compound  space group  case  theory  remark  result
trigonal Ca<sub>3</sub>Mg<sub>6</sub>Sb<sub>2</sub>PAs<sub>3</sub>  P31m  -  PBEsol  -  formation energy from the elements -0.85 eV/atom
tetragonal LaNbO<sub>4</sub>  I4<sub>1</sub>/amd  -  EV93  doubtful  harmonic mean of the directional hole effective masses 1.866 mₑ
monoclinic Na<sub>2</sub>HgSiS<sub>3</sub>Se  Cm  -  HSE06  -  theoretical E<sub>g</sub>^dir 2.767 eV
C20H17N3O3  P1  -  DD-PBE0  -  theoretical E<sub>g</sub>^dir 5.440 eV
monoclinic In<sub>2</sub>AlN<sub>3</sub>  Cm  -  LDA  -  m<sub>e</sub>* 0.10 mₑ
cubic B<sub>4</sub>SbAs<sub>3</sub>  P-43m  -  LDA  -  shear modulus (VRH average) 119.0 GPa; Hill-averaged Young's modulus 276.6 GPa; second-order elastic constant C<sub>11</sub> 261.6 GPa; second-order elastic constant C<sub>12</sub> 73.92 GPa; second-order elastic constant C<sub>44</sub> 139.5 GPa
tetragonal Sc<sub>3</sub>CoPt<sub>2</sub>  P4/mmm  +1.5% equibiaxial strain in (001), other strain components zero  LDA  -  near-Fermi-level density of states (DOS, window half-width ≈ 0.2 eV) 0.669 states/eV per atom
rhombohedral LuScB<sub>2</sub>O<sub>6</sub>  R-3  -  PBEsol  -  formation energy from the elements -3.10 eV/atom
L12 TiPd<sub>3</sub>  -  +2.4% equibiaxial strain in (111), other strain components zero  MEAM (force field)  -  energy relative to the unstrained structure 20.12 meV per atom; direction-averaged in-plane stress σ<sub>ip</sub> (positive for tension) 8.384 GPa
monoclinic C<sub>14</sub>H<sub>18</sub>Ag<sub>2</sub>Cl<sub>4</sub>N<sub>2</sub>  C2/m  biaxially strained by +1.5% in the (001) plane  HSE06+D3  -  V/N 11.8 Å^3/atom
cubic UIrSb  F-43m  -  MACE-MPA-0 (machine-learned potential)  -  V/N 23.4 Å^3/atom
monoclinic Sr<sub>2</sub>Ni<sub>6</sub>Sn  C2/m  +1% [100] uniaxial strain, lateral dimensions fixed  SevenNet-l3i5 (machine-learned potential)  -  energy relative to the unstrained structure 0.566 meV per atom; stress along the uniaxial loading direction (positive for tension) 1.044 GPa
layered LiNbO<sub>2</sub>  -  -3% uniaxial deformation along [1-100]  r2SCAN  -  harmonic mean of the directional hole effective masses 0.698 mₑ; energy relative to the unstrained structure 12.22 meV per atom; stress along the uniaxial loading direction (positive for tension) -13.54 GPa
rock-salt YTe  Fm-3m  -  r2SCAN  -  near-Fermi-level density of states (DOS, window half-width ≈ 0.2 eV) 0.569 states/eV per atom; Fermi velocity averaged over the Fermi surface 8.007 10⁵ m/s; shear modulus (VRH average) 25.92 GPa; Hill-averaged Young's modulus 68.83 GPa; second-order elastic constant C<sub>11</sub> 165.8 GPa; second-order elastic constant C<sub>12</sub> 16.91 GPa
trigonal YGaN<sub>2</sub>  P3m1  constrained to the InGaN<sub>2</sub> lattice  GW (G₀W₀@PBE)  -  theoretical band-gap energy 2.44 eV
orthorhombic Ca<sub>2</sub>Ti<sub>2</sub>S<sub>3</sub>O<sub>3</sub>  Fmm2  -  PBE0  -  theoretical band-gap energy 1.99 eV
TeBiCl  P3m1  -  HSE06+D3  -  V/N 33.6 Å^3/atom
rhombohedral FeCu<sub>2</sub>Au  R-3m  -  r2SCAN  -  V/N 13.6 Å^3/atom
tetragonal Li<sub>3</sub>VO<sub>4</sub>  I4/mmm  constrained to the Li<sub>3</sub>NbO<sub>4</sub> lattice  PBEsol  -  shear modulus (VRH average) 72.44 GPa; Hill-averaged Young's modulus 161.3 GPa; second-order elastic constant C<sub>11</sub> 173.6 GPa; second-order elastic constant C<sub>12</sub> 54.76 GPa; second-order elastic constant C<sub>13</sub> 34.70 GPa; second-order elastic constant C<sub>33</sub> 80.78 GPa
cubic Mn<sub>3</sub>Se<sub>4</sub>  Fd-3m  constrained to the Ni<sub>3</sub>Se<sub>4</sub> lattice  optPBE-vdW  -  near-Fermi-level density of states (DOS, window half-width ≈ 0.4 eV) 0.815 states/eV per atom; near-E<sub>F</sub> spin polarization -59.06 %; highest spin magnetic moment among all atomic sites 3.480 μ_B
cubic NbV<sub>4</sub>Rh  F-43m  -1.5% uniaxial deformation along [001]  HSE06  -  V/N 14.0 Å^3/atom
monoclinic C<sub>2</sub>N<sub>2</sub>O<sub>6</sub>Se<sub>2</sub>  C2/c  constrained to the C<sub>2</sub>N<sub>2</sub>O<sub>6</sub>S<sub>2</sub> lattice  LDA  -  m<sub>e</sub>* 1.18 mₑ
rhombohedral CdZnTe<sub>2</sub>  R3m  -  PET-OMat-S (machine-learned potential)  -  V/N 32.9 Å^3/atom
tetragonal Zr<sub>4</sub>FeCo  I422  -  PBEsol  -  theoretical band-gap energy 0.00 eV
V3Mn3Sb2  R32  -  SevenNet-l3i5 (machine-learned potential)  -  formation energy from the elements -0.13 eV/atom
trigonal Ni<sub>2</sub>AgCuAl<sub>6</sub>  P3m1  -  MACE-MPA-0 (machine-learned potential)  -  shear modulus (VRH average) 56.11 GPa; Hill-averaged Young's modulus 144.2 GPa; second-order elastic constant C<sub>11</sub> 189.8 GPa; second-order elastic constant C<sub>12</sub> 82.35 GPa; second-order elastic constant C<sub>13</sub> 69.62 GPa; second-order elastic constant C<sub>33</sub> 183.1 GPa
orthorhombic HfSn<sub>2</sub>SiO<sub>8</sub>  Pmmn  -  PBEsol  -  harmonic mean of the directional hole effective masses 1.672 mₑ
orthorhombic Cd<sub>8</sub>SeTe<sub>7</sub>  Pmm2  -  r2SCAN  -  harmonic mean of the directional hole effective masses 0.239 mₑ
rhombohedral Ba<sub>2</sub>BiSbO<sub>6</sub>  R-3  biaxially strained by -0.5% in the (0001) plane  HSE06  -  lattice strain Δd/d<sub>0</sub> of the (0001) planes 0.453 %
trigonal MgHg<sub>5</sub>SeTe<sub>5</sub>  P3m1  -2.25% [1-100] uniaxial strain, lateral dimensions fixed  PBEsol  -  energy relative to the unstrained structure 3.400 meV per atom; stress along the uniaxial loading direction (positive for tension) -1.492 GPa
monoclinic Au<sub>8</sub>InSn<sub>2</sub>  C2/m  -  HSE03  -  near-Fermi-level density of states (DOS, window half-width ≈ 0.4 eV) 0.288 states/eV per atom
InGaAl8As4P6  Pm  (001) biaxial strain, ε = +1.5%  PBEsol  -  theoretical band-gap energy 1.31 eV